Simulation summary

SiC (P6_3mc), In_Si at a 90° Si-core Shockley partial on the (0001) basal plane, 4H polytype, Burgers vector 1/3⟨1-100⟩, line along ⟨11-20⟩, glide plane (0001), core structure: glide set, with the single-period reconstruction, one defect per 12.3 Å of line by r2SCAN (remark: this method missed its lab check in Si; the clean core has a lower form, which was corrected for) → binding energy to the dislocation (positive if they attract, Fermi level 0.51 eV above the valence band) 1.69 eV, binding energy to the dislocation (positive if they attract, Fermi level 2.07 eV above the valence band) 1.04 eV